Relaxed structures from a DFT study of the etch step *ZnF + *O + HF(g) + H2O(g) → *ZnF-F + *O-H + H2O(g), where F is shared with Zn and Zn (HF splitting its H-F bond over ZnF and O, with H2O as the proton's relay) on fluorinated wurtzite ZnO(0001), with 5.6 bridging F per nm²

They can include metastable forms, forms that only their symmetry keeps from distorting, and reference structures, such as a clean host or a free molecule. Many lattices were held, and may come from another functional. Learned potentials proposed many of the starting structures, and made any amorphous part.

A slab (7 F, 9 H, 49 O and 48 Zn atoms), relaxed in r2SCAN+rVV10 with the first 54 atoms held:
113
Lattice="11.174 0 0 -5.587 9.677 0 0 0 27.5" pbc="T T F"
H 0.863 1.576 6
H 6.45 1.576 6
H 0.863 4.802 6
H 6.45 4.801 6
H 0.863 8.027 6
H 6.45 8.027 6
O 0.86 1.577 6.964
O 6.447 1.577 6.964
O 3.672 3.197 6.997
O 9.259 3.197 6.997
O 0.86 4.803 6.964
O 6.447 4.803 6.964
O -1.915 6.423 6.997
O 3.672 6.423 6.997
O 0.86 8.028 6.964
O 6.447 8.029 6.964
O -1.915 9.648 6.997
O 3.672 9.649 6.997
Zn 4.475 1.585 7.592
Zn 10.062 1.585 7.592
Zn 1.898 3.19 7.625
Zn 7.486 3.19 7.625
Zn -1.112 4.81 7.592
Zn 4.475 4.81 7.592
Zn -3.689 6.416 7.625
Zn 1.899 6.416 7.625
Zn -1.112 8.036 7.592
Zn 4.475 8.036 7.592
Zn -3.689 9.642 7.625
Zn 1.898 9.642 7.625
O 4.606 1.587 9.586
O 10.193 1.587 9.586
O 1.751 3.179 9.559
O 7.339 3.179 9.559
O -0.981 4.812 9.586
O 4.606 4.812 9.586
O 1.752 6.405 9.559
O 7.339 6.405 9.559
O -0.981 8.038 9.586
O 4.606 8.038 9.586
O -3.836 9.63 9.559
O 1.751 9.63 9.559
Zn 3.638 3.2 10.166
Zn 9.225 3.2 10.166
Zn -1.949 6.425 10.166
Zn 3.638 6.425 10.166
Zn -1.949 9.651 10.166
Zn 3.638 9.651 10.166
Zn 0.864 1.565 10.272
Zn 6.451 1.565 10.272
Zn 0.864 4.791 10.272
Zn 6.451 4.79 10.272
Zn 0.864 8.016 10.272
Zn 6.451 8.016 10.272
O 3.6 3.187 12.114
O -1.988 6.396 12.123
O 3.605 6.436 12.131
O -1.997 9.621 12.137
O 3.586 9.62 12.139
O 0.867 1.586 12.25
O 6.479 1.573 12.227
O 9.191 3.169 12.156
O 0.865 4.829 12.231
O 6.486 4.767 12.216
O 0.865 8.02 12.232
O 6.478 8.025 12.241
Zn 10.12 1.542 12.745
Zn 4.565 1.568 12.668
Zn 4.572 4.811 12.662
Zn -1.038 7.998 12.733
Zn -1.044 4.797 12.751
Zn 4.569 8.034 12.758
Zn 1.794 3.226 12.884
Zn 7.384 6.38 12.92
Zn -3.801 9.646 12.935
Zn 1.774 9.628 12.948
Zn 7.378 3.172 12.981
Zn 1.803 6.428 12.952
O 4.508 1.553 14.594
O 4.552 4.789 14.574
O 10.112 1.464 14.705
O -1.076 4.781 14.693
O -1.121 7.966 14.671
O 4.606 8.043 14.703
O 1.838 3.292 14.884
O 7.378 6.345 14.889
O 1.855 6.448 14.944
O 1.731 9.616 14.933
O 1.767 0.042 14.978
O 7.405 3.145 14.99
Zn 0.758 1.722 15.342
Zn 9.322 3.131 15.349
Zn 3.742 3.192 15.264
Zn 3.763 6.396 15.348
Zn -1.876 9.624 15.295
Zn 6.408 7.958 15.425
Zn 3.607 9.566 15.445
Zn 0.718 4.862 15.527
Zn -1.915 6.372 15.487
Zn 6.249 1.543 15.561
Zn 6.276 4.744 15.561
Zn 0.668 8.008 15.556
F -0.183 3.1 16.626
F 5.276 3.107 16.635
F 5.249 6.143 16.695
F -0.163 6.394 16.668
F -0.334 9.634 16.657
F 4.152 9.285 17.273
F -2.926 6.64 17.546
O -4.759 8.429 17.47
H 5.401 8.712 17.519
H -3.735 7.15 17.656
H -4.263 9.224 17.703

A slab (7 F, 9 H, 49 O and 48 Zn atoms), relaxed in r2SCAN+rVV10 with the first 54 atoms held:
113
Lattice="11.174 0 0 -5.587 9.677 0 0 0 27.5" pbc="T T F"
H 0.863 1.576 6
H 6.45 1.576 6
H 0.863 4.802 6
H 6.45 4.801 6
H 0.863 8.027 6
H 6.45 8.027 6
O 0.86 1.577 6.964
O 6.447 1.577 6.964
O 3.672 3.197 6.997
O 9.259 3.197 6.997
O 0.86 4.803 6.964
O 6.447 4.803 6.964
O -1.915 6.423 6.997
O 3.672 6.423 6.997
O 0.86 8.028 6.964
O 6.447 8.029 6.964
O -1.915 9.648 6.997
O 3.672 9.649 6.997
Zn 4.475 1.585 7.592
Zn 10.062 1.585 7.592
Zn 1.898 3.19 7.625
Zn 7.486 3.19 7.625
Zn -1.112 4.81 7.592
Zn 4.475 4.81 7.592
Zn -3.689 6.416 7.625
Zn 1.899 6.416 7.625
Zn -1.112 8.036 7.592
Zn 4.475 8.036 7.592
Zn -3.689 9.642 7.625
Zn 1.898 9.642 7.625
O 4.606 1.587 9.586
O 10.193 1.587 9.586
O 1.751 3.179 9.559
O 7.339 3.179 9.559
O -0.981 4.812 9.586
O 4.606 4.812 9.586
O 1.752 6.405 9.559
O 7.339 6.405 9.559
O -0.981 8.038 9.586
O 4.606 8.038 9.586
O -3.836 9.63 9.559
O 1.751 9.63 9.559
Zn 3.638 3.2 10.166
Zn 9.225 3.2 10.166
Zn -1.949 6.425 10.166
Zn 3.638 6.425 10.166
Zn -1.949 9.651 10.166
Zn 3.638 9.651 10.166
Zn 0.864 1.565 10.272
Zn 6.451 1.565 10.272
Zn 0.864 4.791 10.272
Zn 6.451 4.79 10.272
Zn 0.864 8.016 10.272
Zn 6.451 8.016 10.272
O 3.61 3.173 12.132
O -2.02 6.412 12.128
O -1.998 9.638 12.123
O 0.871 1.631 12.237
O 6.448 1.573 12.22
O 9.195 3.186 12.152
O 0.857 4.849 12.229
O 6.483 4.776 12.221
O 3.63 6.453 12.152
O 0.874 8.02 12.201
O 3.634 9.612 12.153
O 6.491 8.027 12.253
Zn 10.133 1.567 12.743
Zn 4.571 4.805 12.666
Zn -1.035 8.015 12.698
Zn 4.552 1.547 12.756
Zn -1.054 4.828 12.756
Zn 4.607 8.033 12.844
Zn 7.374 3.163 12.94
Zn 1.802 3.261 12.891
Zn 1.804 6.446 12.934
Zn 1.783 9.63 12.882
Zn -3.808 9.672 12.852
Zn 7.366 6.386 12.981
O 4.538 4.769 14.593
O -1.024 7.997 14.602
O 4.473 1.486 14.689
O 10.124 1.518 14.705
O -1.107 4.836 14.696
O 4.716 8.025 14.815
O 1.76 9.609 14.831
O 1.838 0.378 14.863
O 7.399 3.054 14.943
O 1.841 3.421 14.9
O 1.862 6.484 14.924
O 7.34 6.185 14.953
Zn 3.731 3.154 15.285
Zn 9.287 3.185 15.33
Zn 3.746 6.384 15.305
Zn 3.617 9.578 15.348
Zn 0.69 1.958 15.401
H -4.299 9.452 15.386
Zn 6.278 1.482 15.548
Zn 6.266 4.596 15.52
Zn 0.682 4.96 15.534
Zn -1.922 6.492 15.467
Zn 0.724 8.041 15.534
Zn -1.826 9.517 15.514
Zn 6.32 7.502 15.991
F 5.304 3.118 16.645
F -2.849 8.066 16.61
F -0.253 3.218 16.675
F -0.172 6.436 16.679
F -0.138 9.612 16.707
F 5.185 6.093 16.816
O -5.171 9.149 17.141
F 3.676 9.581 17.275
H 4.979 9.336 17.365
H -4.621 9.146 17.933

A slab (7 F, 9 H, 49 O and 48 Zn atoms), relaxed in r2SCAN+rVV10 with the first 54 atoms held:
113
Lattice="11.174 0 0 -5.587 9.677 0 0 0 27.5" pbc="T T F"
H 0.863 1.576 6
H 6.45 1.576 6
H 0.863 4.802 6
H 6.45 4.801 6
H 0.863 8.027 6
H 6.45 8.027 6
O 0.86 1.577 6.964
O 6.447 1.577 6.964
O 3.672 3.197 6.997
O 9.259 3.197 6.997
O 0.86 4.803 6.964
O 6.447 4.803 6.964
O -1.915 6.423 6.997
O 3.672 6.423 6.997
O 0.86 8.028 6.964
O 6.447 8.029 6.964
O -1.915 9.648 6.997
O 3.672 9.649 6.997
Zn 4.475 1.585 7.592
Zn 10.062 1.585 7.592
Zn 1.898 3.19 7.625
Zn 7.486 3.19 7.625
Zn -1.112 4.81 7.592
Zn 4.475 4.81 7.592
Zn -3.689 6.416 7.625
Zn 1.899 6.416 7.625
Zn -1.112 8.036 7.592
Zn 4.475 8.036 7.592
Zn -3.689 9.642 7.625
Zn 1.898 9.642 7.625
O 4.606 1.587 9.586
O 10.193 1.587 9.586
O 1.751 3.179 9.559
O 7.339 3.179 9.559
O -0.981 4.812 9.586
O 4.606 4.812 9.586
O 1.752 6.405 9.559
O 7.339 6.405 9.559
O -0.981 8.038 9.586
O 4.606 8.038 9.586
O -3.836 9.63 9.559
O 1.751 9.63 9.559
Zn 3.638 3.2 10.166
Zn 9.225 3.2 10.166
Zn -1.949 6.425 10.166
Zn 3.638 6.425 10.166
Zn -1.949 9.651 10.166
Zn 3.638 9.651 10.166
Zn 0.864 1.565 10.272
Zn 6.451 1.565 10.272
Zn 0.864 4.791 10.272
Zn 6.451 4.79 10.272
Zn 0.864 8.016 10.272
Zn 6.451 8.016 10.272
O 3.575 3.181 12.134
O 9.177 3.198 12.118
O -2.006 6.437 12.125
O 3.602 9.599 12.144
O -1.991 9.667 12.14
O 0.864 1.569 12.21
O 6.473 1.557 12.233
O 0.88 4.839 12.216
O 6.46 4.791 12.224
O 3.612 6.422 12.158
O 0.881 8.021 12.239
O 6.474 8.034 12.257
Zn 4.568 1.591 12.739
Zn 10.126 1.57 12.67
Zn -1.034 4.819 12.671
Zn 4.551 4.787 12.712
Zn -1.034 8.045 12.703
Zn 4.573 8.016 12.798
Zn 1.737 3.199 12.889
Zn 7.371 3.179 12.93
Zn 7.367 6.392 12.936
Zn -3.798 9.669 12.949
Zn 1.801 6.423 12.977
Zn 1.796 9.628 12.958
O 10.078 1.574 14.587
O 4.545 4.699 14.649
O -1.074 4.836 14.595
O -1.085 8.061 14.638
O 4.579 1.64 14.688
O 4.631 7.988 14.778
O 1.657 3.213 14.861
O 7.403 3.171 14.907
O 7.378 6.345 14.945
O 1.814 0.066 14.963
O 1.849 6.416 14.982
O 1.832 9.6 14.965
Zn 3.528 3.168 15.24
Zn 9.307 3.21 15.285
Zn -1.88 6.431 15.308
Zn 3.739 0.019 15.356
Zn 3.766 6.334 15.38
Zn 3.74 9.635 15.355
Zn 0.667 4.839 15.541
Zn 6.491 8.049 15.451
Zn 6.36 1.537 15.562
Zn 0.62 1.641 15.571
Zn 6.302 4.715 15.557
Zn 0.689 8.015 15.558
F -0.328 3.279 16.641
F -0.278 6.438 16.635
F -0.249 9.623 16.657
F 10.682 0.348 16.822
F 5.139 5.922 16.844
F 5.919 3.007 17.02
F 3.648 3.008 17.257
H 4.719 3.001 17.291
O 6.557 7.989 17.478
H 5.999 7.188 17.603
H 5.979 8.766 17.643

A slab (7 F, 9 H, 49 O and 48 Zn atoms), relaxed in r2SCAN+rVV10 with the first 54 atoms held:
113
Lattice="11.174 0 0 -5.587 9.677 0 0 0 27.5" pbc="T T F"
H 0.863 1.576 6
H 6.45 1.576 6
H 0.863 4.802 6
H 6.45 4.801 6
H 0.863 8.027 6
H 6.45 8.027 6
O 0.86 1.577 6.964
O 6.447 1.577 6.964
O 3.672 3.197 6.997
O 9.259 3.197 6.997
O 0.86 4.803 6.964
O 6.447 4.803 6.964
O -1.915 6.423 6.997
O 3.672 6.423 6.997
O 0.86 8.028 6.964
O 6.447 8.029 6.964
O -1.915 9.648 6.997
O 3.672 9.649 6.997
Zn 4.475 1.585 7.592
Zn 10.062 1.585 7.592
Zn 1.898 3.19 7.625
Zn 7.486 3.19 7.625
Zn -1.112 4.81 7.592
Zn 4.475 4.81 7.592
Zn -3.689 6.416 7.625
Zn 1.899 6.416 7.625
Zn -1.112 8.036 7.592
Zn 4.475 8.036 7.592
Zn -3.689 9.642 7.625
Zn 1.898 9.642 7.625
O 4.606 1.587 9.586
O 10.193 1.587 9.586
O 1.751 3.179 9.559
O 7.339 3.179 9.559
O -0.981 4.812 9.586
O 4.606 4.812 9.586
O 1.752 6.405 9.559
O 7.339 6.405 9.559
O -0.981 8.038 9.586
O 4.606 8.038 9.586
O -3.836 9.63 9.559
O 1.751 9.63 9.559
Zn 3.638 3.2 10.166
Zn 9.225 3.2 10.166
Zn -1.949 6.425 10.166
Zn 3.638 6.425 10.166
Zn -1.949 9.651 10.166
Zn 3.638 9.651 10.166
Zn 0.864 1.565 10.272
Zn 6.451 1.565 10.272
Zn 0.864 4.791 10.272
Zn 6.451 4.79 10.272
Zn 0.864 8.016 10.272
Zn 6.451 8.016 10.272
O 3.594 3.2 12.12
O 9.191 3.155 12.149
O -2.002 6.41 12.128
O 3.594 6.445 12.141
O -2.005 9.646 12.123
O 0.875 1.595 12.238
O 6.464 1.591 12.223
O 0.891 4.826 12.225
O 6.483 4.784 12.227
O 0.87 8.015 12.225
O 6.466 8.018 12.241
O 3.598 9.646 12.154
Zn 4.553 1.582 12.687
Zn -1.026 4.792 12.67
Zn 4.562 4.819 12.671
Zn -1.043 8.032 12.691
Zn 10.155 1.561 12.788
Zn 4.56 8.04 12.762
Zn 1.793 3.215 12.926
Zn 7.37 6.396 12.94
Zn 1.76 9.64 12.909
Zn -3.811 9.651 12.932
Zn 7.383 3.182 12.973
Zn 1.792 6.426 12.978
O 4.497 1.577 14.614
O -1.051 4.78 14.598
O 4.549 4.809 14.592
O -1.104 8.027 14.62
O 4.584 8.053 14.72
O 10.194 1.495 14.761
O 1.833 3.291 14.921
O 1.71 9.646 14.889
O -3.82 9.664 14.919
O 7.423 3.16 14.979
O 7.391 6.359 14.958
O 1.826 6.457 14.983
Zn 3.732 3.21 15.3
Zn 9.34 3.162 15.342
Zn -1.866 6.385 15.284
Zn -1.906 9.649 15.32
Zn 3.584 9.618 15.335
Zn 3.746 6.407 15.361
Zn 6.25 1.565 15.542
Zn 0.824 1.715 15.539
Zn 0.656 8.044 15.546
Zn 6.394 7.981 15.463
Zn 6.274 4.745 15.567
Zn 0.692 4.859 15.552
F 5.309 3.139 16.64
F -0.301 6.43 16.638
F -0.32 9.627 16.644
F -0.269 3.307 16.653
F 5.245 6.161 16.733
F 3.866 9.378 17.267
F 1.55 1.159 17.431
O 6.101 8.676 17.423
H 5.004 8.981 17.415
H 1.191 0.216 17.565
H 6.178 7.934 18.036

A slab (7 F, 9 H, 49 O and 48 Zn atoms), relaxed in r2SCAN+rVV10 with the first 54 atoms held:
113
Lattice="11.174 0 0 -5.587 9.677 0 0 0 27.5" pbc="T T F"
H 0.863 1.576 6
H 6.45 1.576 6
H 0.863 4.802 6
H 6.45 4.801 6
H 0.863 8.027 6
H 6.45 8.027 6
O 0.86 1.577 6.964
O 6.447 1.577 6.964
O 3.672 3.197 6.997
O 9.259 3.197 6.997
O 0.86 4.803 6.964
O 6.447 4.803 6.964
O -1.915 6.423 6.997
O 3.672 6.423 6.997
O 0.86 8.028 6.964
O 6.447 8.029 6.964
O -1.915 9.648 6.997
O 3.672 9.649 6.997
Zn 4.475 1.585 7.592
Zn 10.062 1.585 7.592
Zn 1.898 3.19 7.625
Zn 7.486 3.19 7.625
Zn -1.112 4.81 7.592
Zn 4.475 4.81 7.592
Zn -3.689 6.416 7.625
Zn 1.899 6.416 7.625
Zn -1.112 8.036 7.592
Zn 4.475 8.036 7.592
Zn -3.689 9.642 7.625
Zn 1.898 9.642 7.625
O 4.606 1.587 9.586
O 10.193 1.587 9.586
O 1.751 3.179 9.559
O 7.339 3.179 9.559
O -0.981 4.812 9.586
O 4.606 4.812 9.586
O 1.752 6.405 9.559
O 7.339 6.405 9.559
O -0.981 8.038 9.586
O 4.606 8.038 9.586
O -3.836 9.63 9.559
O 1.751 9.63 9.559
Zn 3.638 3.2 10.166
Zn 9.225 3.2 10.166
Zn -1.949 6.425 10.166
Zn 3.638 6.425 10.166
Zn -1.949 9.651 10.166
Zn 3.638 9.651 10.166
Zn 0.864 1.565 10.272
Zn 6.451 1.565 10.272
Zn 0.864 4.791 10.272
Zn 6.451 4.79 10.272
Zn 0.864 8.016 10.272
Zn 6.451 8.016 10.272
O 3.589 3.171 12.137
O 9.175 3.213 12.138
O -1.992 6.422 12.118
O 3.603 6.439 12.146
O -1.99 9.642 12.118
O 3.607 9.625 12.146
O 0.873 1.618 12.217
O 6.458 1.556 12.237
O 0.871 4.819 12.237
O 6.456 4.761 12.218
O 0.88 8.028 12.226
O 6.484 8.028 12.253
Zn 10.137 1.589 12.679
Zn 4.543 4.797 12.679
Zn -1.035 8.032 12.72
Zn 4.551 1.558 12.751
Zn -1.037 4.829 12.75
Zn 4.576 8.032 12.759
Zn 1.8 0.02 12.893
Zn 7.385 6.359 12.895
Zn 1.785 3.217 12.953
Zn 7.367 3.159 12.951
Zn 1.781 6.426 12.952
Zn 1.788 9.628 12.953
O 10.103 1.592 14.611
O 4.512 4.788 14.611
O -1.065 8.031 14.634
O 4.472 1.509 14.684
O -1.116 4.875 14.684
O 4.662 8.029 14.743
O 1.748 0.108 14.883
O 7.332 6.27 14.885
O 1.834 6.447 14.948
O 1.837 9.612 14.949
O 7.379 3.11 14.955
O 1.791 3.27 14.957
Zn -4.609 8.028 15.232
Zn 3.702 3.166 15.307
Zn 9.291 3.215 15.301
Zn 3.734 6.41 15.313
Zn 3.738 9.649 15.317
Zn 0.674 1.684 15.508
Zn 6.256 4.694 15.505
Zn -1.929 6.497 15.48
Zn 0.692 8.031 15.545
Zn -1.929 9.565 15.479
Zn 6.256 1.516 15.555
Zn 0.668 4.867 15.556
F -0.287 3.209 16.642
F 5.299 3.172 16.643
F -0.194 6.426 16.684
F -0.193 9.634 16.684
F -2.923 8.028 16.759
F 10.692 0.214 16.856
F 5.096 6.167 16.858
H 5.646 7.187 17.65
H -4.109 8.024 17.739
H 5.651 8.862 17.654
O 6.109 8.024 18.074

A slab (7 F, 7 H, 48 O and 48 Zn atoms), relaxed in r2SCAN+rVV10 with the first 54 atoms held:
110
Lattice="11.174 0 0 -5.587 9.677 0 0 0 27.5" pbc="T T F"
H 0.863 1.576 6
H 6.45 1.576 6
H 0.863 4.802 6
H 6.45 4.801 6
H 0.863 8.027 6
H 6.45 8.027 6
O 0.86 1.577 6.964
O 6.447 1.577 6.964
O 3.672 3.197 6.997
O 9.259 3.197 6.997
O 0.86 4.803 6.964
O 6.447 4.803 6.964
O -1.915 6.423 6.997
O 3.672 6.423 6.997
O 0.86 8.028 6.964
O 6.447 8.029 6.964
O -1.915 9.648 6.997
O 3.672 9.649 6.997
Zn 4.475 1.585 7.592
Zn 10.062 1.585 7.592
Zn 1.898 3.19 7.625
Zn 7.486 3.19 7.625
Zn -1.112 4.81 7.592
Zn 4.475 4.81 7.592
Zn -3.689 6.416 7.625
Zn 1.899 6.416 7.625
Zn -1.112 8.036 7.592
Zn 4.475 8.036 7.592
Zn -3.689 9.642 7.625
Zn 1.898 9.642 7.625
O 4.606 1.587 9.586
O 10.193 1.587 9.586
O 1.751 3.179 9.559
O 7.339 3.179 9.559
O -0.981 4.812 9.586
O 4.606 4.812 9.586
O 1.752 6.405 9.559
O 7.339 6.405 9.559
O -0.981 8.038 9.586
O 4.606 8.038 9.586
O -3.836 9.63 9.559
O 1.751 9.63 9.559
Zn 3.638 3.2 10.166
Zn 9.225 3.2 10.166
Zn -1.949 6.425 10.166
Zn 3.638 6.425 10.166
Zn -1.949 9.651 10.166
Zn 3.638 9.651 10.166
Zn 0.864 1.565 10.272
Zn 6.451 1.565 10.272
Zn 0.864 4.791 10.272
Zn 6.451 4.79 10.272
Zn 0.864 8.016 10.272
Zn 6.451 8.016 10.272
O 3.58 3.177 12.129
O 9.195 3.193 12.14
O 3.586 6.401 12.137
O -1.981 9.645 12.118
O 3.629 9.663 12.149
O 0.893 1.603 12.228
O 6.477 1.573 12.225
O 0.882 4.818 12.223
O 6.458 4.782 12.238
O -1.997 6.453 12.151
O 0.874 8.045 12.242
O 6.459 7.975 12.213
Zn 4.56 1.578 12.724
Zn -1.028 4.829 12.686
Zn 4.54 4.777 12.73
Zn 4.555 8.011 12.699
Zn 10.172 1.604 12.756
Zn -1.022 8.061 12.772
Zn -3.83 9.646 12.782
Zn 7.38 3.177 12.945
Zn 1.777 6.427 12.946
Zn 1.805 9.651 12.942
Zn 1.79 3.219 12.984
Zn 7.367 6.371 12.97
H -2.998 8.404 14.5
O 4.593 1.589 14.639
O -1.045 4.831 14.616
O 4.502 7.994 14.635
O -0.894 1.61 14.704
O 4.496 4.746 14.665
O -1.124 8.114 14.73
O -3.61 9.133 14.718
O 7.45 3.173 14.943
O 1.772 3.311 14.949
O 1.876 9.669 14.937
O 7.395 6.325 14.996
O 1.779 6.492 14.951
Zn 3.802 9.674 15.246
Zn -1.828 3.208 15.309
Zn 3.679 6.368 15.302
Zn 3.67 3.114 15.439
Zn -1.853 6.411 15.365
Zn 6.353 1.591 15.532
Zn 0.698 4.886 15.54
Zn 0.704 8.092 15.549
Zn 3.779 0.132 15.632
Zn 6.266 4.731 15.552
Zn 6.198 7.882 15.628
Zn 0.751 1.774 15.879
F 2.566 1.37 16.642
F 5.542 9.613 16.573
F 5.39 3.186 16.668
F -0.275 6.417 16.668
F 5.249 6.388 16.684
F -0.083 9.654 16.727
F -0.335 3.289 16.75

A slab (7 F, 7 H, 48 O and 48 Zn atoms), relaxed in r2SCAN+rVV10 with the first 54 atoms held:
110
Lattice="11.174 0 0 -5.587 9.677 0 0 0 27.5" pbc="T T F"
H 0.863 1.576 6
H 6.45 1.576 6
H 0.863 4.802 6
H 6.45 4.801 6
H 0.863 8.027 6
H 6.45 8.027 6
O 0.86 1.577 6.964
O 6.447 1.577 6.964
O 3.672 3.197 6.997
O 9.259 3.197 6.997
O 0.86 4.803 6.964
O 6.447 4.803 6.964
O -1.915 6.423 6.997
O 3.672 6.423 6.997
O 0.86 8.028 6.964
O 6.447 8.029 6.964
O -1.915 9.648 6.997
O 3.672 9.649 6.997
Zn 4.475 1.585 7.592
Zn 10.062 1.585 7.592
Zn 1.898 3.19 7.625
Zn 7.486 3.19 7.625
Zn -1.112 4.81 7.592
Zn 4.475 4.81 7.592
Zn -3.689 6.416 7.625
Zn 1.899 6.416 7.625
Zn -1.112 8.036 7.592
Zn 4.475 8.036 7.592
Zn -3.689 9.642 7.625
Zn 1.898 9.642 7.625
O 4.606 1.587 9.586
O 10.193 1.587 9.586
O 1.751 3.179 9.559
O 7.339 3.179 9.559
O -0.981 4.812 9.586
O 4.606 4.812 9.586
O 1.752 6.405 9.559
O 7.339 6.405 9.559
O -0.981 8.038 9.586
O 4.606 8.038 9.586
O -3.836 9.63 9.559
O 1.751 9.63 9.559
Zn 3.638 3.2 10.166
Zn 9.225 3.2 10.166
Zn -1.949 6.425 10.166
Zn 3.638 6.425 10.166
Zn -1.949 9.651 10.166
Zn 3.638 9.651 10.166
Zn 0.864 1.565 10.272
Zn 6.451 1.565 10.272
Zn 0.864 4.791 10.272
Zn 6.451 4.79 10.272
Zn 0.864 8.016 10.272
Zn 6.451 8.016 10.272
O 3.597 3.156 12.143
O 9.203 3.202 12.13
O 3.579 6.389 12.135
O -1.975 9.648 12.128
O 3.61 9.648 12.137
O 0.877 1.606 12.209
O 6.483 1.586 12.232
O 0.892 4.797 12.228
O 6.464 4.819 12.235
O -1.988 6.471 12.161
O 6.441 7.977 12.207
O 0.855 8.033 12.254
Zn 10.158 1.586 12.734
Zn -1.024 4.837 12.681
Zn 4.548 4.775 12.718
Zn 4.541 8.009 12.699
Zn 4.572 1.563 12.754
Zn -1.041 8.075 12.836
Zn -3.815 9.627 12.759
Zn 7.388 3.213 12.904
Zn 1.769 6.416 12.943
Zn 1.796 9.638 12.935
Zn 1.791 3.192 12.981
Zn 7.379 6.414 12.987
O -1.037 4.868 14.611
O 4.437 7.963 14.629
O 4.677 1.525 14.685
O 10.161 1.596 14.673
O 4.514 4.703 14.657
O -4.14 9.515 14.681
O -1.081 8.153 14.799
O 7.474 3.279 14.905
O 1.842 9.67 14.93
O 1.81 3.197 14.969
O 1.785 6.405 14.956
O 7.389 6.409 15.004
H 2.242 0.012 15.2
Zn -1.805 3.237 15.292
Zn 3.684 6.316 15.299
Zn 3.758 9.643 15.299
Zn 6.486 1.674 15.44
Zn 3.716 3.062 15.405
Zn -1.859 6.457 15.362
Zn 0.7 4.798 15.565
Zn 6.277 4.782 15.56
Zn 6.156 7.907 15.582
Zn 0.791 7.993 15.604
Zn 0.715 1.619 15.713
Zn 4.202 0.063 15.874
F 2.688 1.01 16.622
F 5.444 3.137 16.652
F -0.275 3.236 16.687
F 5.257 6.348 16.668
F -0.272 6.357 16.677
F 5.327 9.575 16.663
F 0.17 9.391 16.969

A slab (7 F, 7 H, 48 O and 48 Zn atoms), relaxed in r2SCAN+rVV10 with the first 54 atoms held:
110
Lattice="11.174 0 0 -5.587 9.677 0 0 0 27.5" pbc="T T F"
H 0.863 1.576 6
H 6.45 1.576 6
H 0.863 4.802 6
H 6.45 4.802 6
H 0.863 8.027 6
H 6.45 8.027 6
O 0.86 1.577 6.964
O 6.447 1.577 6.964
O 3.672 3.197 6.997
O 9.259 3.197 6.997
O 0.86 4.803 6.964
O 6.447 4.803 6.964
O -1.915 6.423 6.997
O 3.672 6.423 6.997
O 0.86 8.028 6.964
O 6.447 8.029 6.964
O -1.915 9.648 6.997
O 3.672 9.648 6.997
Zn 4.475 1.585 7.592
Zn 10.062 1.585 7.592
Zn 1.898 3.19 7.626
Zn 7.486 3.19 7.626
Zn -1.112 4.81 7.592
Zn 4.475 4.81 7.592
Zn -3.688 6.416 7.626
Zn 1.898 6.416 7.626
Zn -1.112 8.036 7.592
Zn 4.475 8.036 7.592
Zn -3.688 9.642 7.626
Zn 1.898 9.642 7.626
O 4.606 1.587 9.586
O 10.193 1.587 9.586
O 1.752 3.179 9.559
O 7.339 3.179 9.559
O -0.981 4.812 9.586
O 4.606 4.812 9.586
O 1.752 6.405 9.559
O 7.339 6.405 9.559
O -0.981 8.038 9.586
O 4.606 8.038 9.586
O -3.836 9.63 9.559
O 1.752 9.63 9.559
Zn 3.638 3.2 10.166
Zn 9.225 3.2 10.166
Zn -1.949 6.425 10.166
Zn 3.638 6.425 10.166
Zn -1.949 9.651 10.166
Zn 3.638 9.651 10.166
Zn 0.864 1.565 10.272
Zn 6.451 1.565 10.272
Zn 0.864 4.791 10.272
Zn 6.451 4.79 10.272
Zn 0.864 8.016 10.272
Zn 6.451 8.016 10.272
O 3.563 3.184 12.129
O 9.193 3.19 12.141
O 3.59 6.406 12.138
O -1.998 6.451 12.141
O -1.977 9.646 12.114
O 0.91 1.581 12.24
O 6.471 1.57 12.221
O 0.878 4.822 12.224
O 6.45 4.779 12.235
O 6.455 7.966 12.216
O 0.879 8.055 12.234
O 3.637 9.674 12.156
Zn 4.554 1.589 12.712
Zn -1.031 4.828 12.681
Zn 4.536 4.775 12.732
Zn 4.552 8.018 12.702
Zn 10.189 1.613 12.766
Zn -1.026 8.058 12.76
Zn -3.8 9.601 12.807
Zn 7.371 3.173 12.936
Zn 1.775 6.437 12.933
Zn 1.808 9.656 12.947
Zn 1.774 3.219 12.992
Zn 7.376 6.369 12.96
O 4.553 1.589 14.626
O -1.077 4.867 14.61
O 4.515 8.005 14.648
O -0.908 1.675 14.723
O 4.464 4.733 14.668
O -1.065 8.114 14.696
O -3.694 9.195 14.766
O 7.487 0.018 14.942
O 7.405 3.153 14.931
O 1.788 6.54 14.933
O 1.727 3.406 14.965
O 7.387 6.254 14.976
Zn 9.418 0.027 15.245
H 1.323 0.121 15.268
Zn 9.286 3.264 15.3
Zn 3.671 6.368 15.293
Zn -1.879 6.482 15.319
Zn 3.738 0.061 15.507
Zn 6.311 1.577 15.54
Zn 3.628 3.097 15.454
Zn 6.232 4.685 15.549
Zn 0.661 4.988 15.521
Zn 0.724 8.132 15.543
Zn 6.223 7.745 15.561
Zn 0.671 1.996 15.964
F 0.008 0.002 16.527
F 2.522 1.425 16.565
F 5.463 0 16.695
F 5.355 3.168 16.677
F 5.241 6.357 16.688
F -0.282 6.453 16.66
F -0.46 3.377 16.817
